DFT results

An In atom (bonded to 6 O; 3.71 Å from the defect) at interstitial H (charge -1; as H on metal; nearest metals Ga at 1.6 Å, In at 2.0 Å, Ga at 2.7 Å, In at 2.7 Å and Ga at 3.3 Å) in amorphous In-Ga mixed oxide with a molar In-to-Ga ratio of 1:1 was studied in r2SCAN (remark: not checked against measurements; a learned potential made the glass; usually not the lowest form at this charge; without the cell's charged background, about 0.2 eV higher per unit of positive charge; with the core hole its sign may differ), where its initial-state In 1s binding-energy shift (relative to its element's mean in the defect-free film) equals 0.12 eV and its initial-state In 1s binding-energy shift (relative to the same atom without the defect) equals -0.09 eV. An In atom (bonded to 5 O; 3.61 Å from the defect) at an O vacancy (charge +2; the missing O was bonded to 4 In; nearest metals In at 2.0 Å, In at 2.6 Å, In at 2.6 Å, In at 2.7 Å and In at 3.6 Å) in In-Ga-Zn oxide (amorphous, 4:1:1 metal atomic ratio) was studied in r2SCAN (remark: not checked against measurements; a learned potential made the glass; includes a lasting rearrangement of the glass; without the cell's charged background, about 0.2 eV higher per unit of positive charge; with the core hole its sign may differ), where its initial-state In 1s binding-energy shift (relative to its element's mean in the defect-free film) equals 0.18 eV and its initial-state In 1s binding-energy shift (relative to the same atom without the defect) equals -0.05 eV.